When Ga3As2Sb (Cm) (+1.6% uniaxial strain along [001]) is calculated with GGA-PBE, the longest Ga bond length in the first coordination shell is 2.683 Å and the mean ε_trans is -0.353 %. We ran GGA-PBEsol on GaSbSeTe2 (Imm2, orthorhombic) (+0.5% [001] uniaxial strain) and found that its longest Ga bond length in the first coordination shell is 2.998 Å and its mean ε_trans is -0.160 %. We ran GGA-PBE on Ga2Al2SbAs3 (Cm) (+2.25% biaxial strain in the (010) plane) and found that its longest Ga bond length in the first coordination shell is 2.685 Å and its εzz (z normal to the (010) plane) is -1.087 %. When Ag6GaBi (Pmm2, orthorhombic) ((001) in-plane biaxial strain of -2.25%) is calculated with GGA-PBE, the longest Ga bond length in the first coordination shell is 3.093 Å and the εzz (z normal to the (001) plane) is 2.978 %.